Within r2SCAN+rVV10 shifted to the HSE06 gap, orthorhombic Ag2CuIBr2 (Cmc2_1, #36) is found to have a calculated offset of the absorption onset above the band gap of 0.02 eV, a photon energy hν at the 10 per micron onset of direct absorption of 4.15 eV, an absorption coefficient at 589 nm from direct transitions of 0.00 per μm and an ideal PCE at 0.5 μm absorber thickness (direct transitions only) of 17.2 %.